{"compound": "gaseous TiCl2(NMe2)2", "system": "name: dichlorobis(dimethylamido)titanium", "method": "binary-encounter-Bethe (BEB) theory on G0W0 levels//ωB97X-D3(BJ)", "remark": "not checked against measurements", "total ionisation cross section σ_ion for 10 eV electrons [Å²]": 0.218, "total ionisation cross section σ_ion for 12 eV electrons [Å²]": 1.12, "total ionisation cross section σ_ion for 15 eV electrons [Å²]": 4.29, "total ionisation cross section σ_ion for 20 eV electrons [Å²]": 10.5, "total ionisation cross section σ_ion for 30 eV electrons [Å²]": 19.3, "total ionisation cross section σ_ion for 50 eV electrons [Å²]": 26.3}
{"compound": "gaseous TeH(SiMe3)", "system": "name: hydrido(trimethylsilyl)tellurium", "method": "binary-encounter-Bethe (BEB) theory on G0W0 levels//ωB97X-D3(BJ)", "remark": "not checked against measurements", "total ionisation cross section σ_ion for 10 eV electrons [Å²]": 0.751, "total ionisation cross section σ_ion for 12 eV electrons [Å²]": 1.98, "total ionisation cross section σ_ion for 15 eV electrons [Å²]": 4.51, "total ionisation cross section σ_ion for 20 eV electrons [Å²]": 9.29, "total ionisation cross section σ_ion for 30 eV electrons [Å²]": 15.3, "total ionisation cross section σ_ion for 50 eV electrons [Å²]": 19.2}
{"compound": "gaseous InEt2Cl", "system": "name: chlorodiethylindium", "method": "binary-encounter-Bethe (BEB) theory on G0W0 levels//ωB97X-D3(BJ)", "remark": "not checked against measurements", "total ionisation cross section σ_ion for 10 eV electrons [Å²]": 0.105, "total ionisation cross section σ_ion for 12 eV electrons [Å²]": 0.940, "total ionisation cross section σ_ion for 15 eV electrons [Å²]": 3.32, "total ionisation cross section σ_ion for 20 eV electrons [Å²]": 8.03, "total ionisation cross section σ_ion for 30 eV electrons [Å²]": 14.5, "total ionisation cross section σ_ion for 50 eV electrons [Å²]": 19.5}
{"compound": "gaseous Al(OiPr)", "system": "name: isopropoxoaluminium", "method": "binary-encounter-Bethe (BEB) theory on G0W0 levels//ωB97X-D3(BJ)", "remark": "not checked against measurements", "total ionisation cross section σ_ion for 10 eV electrons [Å²]": 0.365, "total ionisation cross section σ_ion for 12 eV electrons [Å²]": 1.18, "total ionisation cross section σ_ion for 15 eV electrons [Å²]": 2.76, "total ionisation cross section σ_ion for 20 eV electrons [Å²]": 5.90, "total ionisation cross section σ_ion for 30 eV electrons [Å²]": 10.1, "total ionisation cross section σ_ion for 50 eV electrons [Å²]": 13.4}
{"compound": "gaseous ZrPhCl3", "system": "name: trichloro(phenyl)zirconium", "method": "binary-encounter-Bethe (BEB) theory on G0W0 levels//ωB97X-D3(BJ)", "remark": "not checked against measurements", "total ionisation cross section σ_ion for 10 eV electrons [Å²]": 0.123, "total ionisation cross section σ_ion for 12 eV electrons [Å²]": 0.968, "total ionisation cross section σ_ion for 15 eV electrons [Å²]": 4.58, "total ionisation cross section σ_ion for 20 eV electrons [Å²]": 11.2, "total ionisation cross section σ_ion for 30 eV electrons [Å²]": 20.2, "total ionisation cross section σ_ion for 50 eV electrons [Å²]": 27.1}
{"compound": "gaseous VCl3(NHtBu)", "system": "name: (tert-butylamido)trichlorovanadium", "method": "binary-encounter-Bethe (BEB) theory on G0W0 levels//ωB97X-D3(BJ)", "remark": "not checked against measurements", "total ionisation cross section σ_ion for 10 eV electrons [Å²]": 0.0289, "total ionisation cross section σ_ion for 12 eV electrons [Å²]": 0.457, "total ionisation cross section σ_ion for 15 eV electrons [Å²]": 3.52, "total ionisation cross section σ_ion for 20 eV electrons [Å²]": 9.87, "total ionisation cross section σ_ion for 30 eV electrons [Å²]": 18.7, "total ionisation cross section σ_ion for 50 eV electrons [Å²]": 25.9}
{"compound": "gaseous HCNH", "system": "name: iminomethyl radical", "method": "binary-encounter-Bethe (BEB) theory on G0W0 levels//ωB97X-D3(BJ)", "remark": "not checked against measurements", "total ionisation cross section σ_ion for 10 eV electrons [Å²]": 0.0823, "total ionisation cross section σ_ion for 12 eV electrons [Å²]": 0.235, "total ionisation cross section σ_ion for 15 eV electrons [Å²]": 0.627, "total ionisation cross section σ_ion for 20 eV electrons [Å²]": 1.52, "total ionisation cross section σ_ion for 30 eV electrons [Å²]": 2.94, "total ionisation cross section σ_ion for 50 eV electrons [Å²]": 4.19}
{"compound": "gaseous B(vinyl)", "system": "name: vinylboron", "method": "binary-encounter-Bethe (BEB) theory on G0W0 levels//ωB97X-D3(BJ)", "remark": "not checked against measurements", "total ionisation cross section σ_ion for 10 eV electrons [Å²]": 0.248, "total ionisation cross section σ_ion for 12 eV electrons [Å²]": 0.691, "total ionisation cross section σ_ion for 15 eV electrons [Å²]": 1.56, "total ionisation cross section σ_ion for 20 eV electrons [Å²]": 3.10, "total ionisation cross section σ_ion for 30 eV electrons [Å²]": 5.35, "total ionisation cross section σ_ion for 50 eV electrons [Å²]": 7.02}